carbon in Fd-3m, Mg–N complex (Mg_C–N_C), charge 0, spin 1/2, about Cs symmetry, nucleus: Mg with 1 N at 1.80 Å and 11 C at 1.84 to 2.57 Å, part of the defect, 1.87 Å from the atom with the most spin
functional: PBEsol on HSE06 geometries
remark: not a gapped ground state in this method; the isotropic part lacks core polarization
isotropic part of the ²⁵Mg hyperfine tensor: 4.40 MHz
²⁵Mg axial hyperfine parameter b (A∥ = a + 2b): -5.48 MHz

amorphous Ga-Zn oxide (Ga:Zn = 1:1), Zn atom (bonded to 4 O at 1.94 to 2.02 Å) (the higher in coupling of 2 such), defect-free, quenched sample 5
functional: r²SCAN with semicore states
remark: such values missed their lab check; a learned potential made the glass
⁶⁷Zn quadrupole coupling C_Q (eQV_zz/h): 24.7 MHz